compound  case  method  remark  result
gas-phase reaction [InH2Me]2 → 2 InH2Me  -  a collision-limit estimate on PBE0-D3(BJ)  not checked against measurements  upper-bound log10 k(p→∞) at 200 °C, with k in s⁻¹ 7.4; upper-bound log10 k(p→∞) at 300 °C, with k in s⁻¹ 9.3; upper-bound log10 k(p→∞) at 400 °C, with k in s⁻¹ 10.7
isolated Cu⁰–Cd⁰ atom pair  pair energy minus the sum of the isolated-atom energies, lowest state found  scalar-relativistic r2SCAN  not checked against measurements  interatomic potential at 1.3 Å 39.83 eV; interatomic potential at 1.4 Å 25.02 eV; interatomic potential at 1.5 Å 15.58 eV; interatomic potential at 1.6 Å 9.525 eV; interatomic potential at 1.8 Å 3.106 eV; interatomic potential at 2 Å 0.483 eV
indium phosphide (InP)  substitutional Er impurity at the In site, charge q = 0, n_def = 1×10²⁰ cm⁻³  PBEsol (partly with r2SCAN force constants) + T-matrix and Boltzmann transport  the same calculation in r2SCAN missed its lab check  lattice thermal conductivity κL at 300 K in the mass-only approximation for defect scattering 32.6 W/mK; κ_lat at 300 K with the defect modeled as a pure force-constant perturbation 22.6 W/mK
In_4 cluster adsorbed on Co(0001)  unreacted on the surface  r2SCAN+rVV10  this method missed its lab check  energy of the heaped or upright form less the flat-lying form 0.90 eV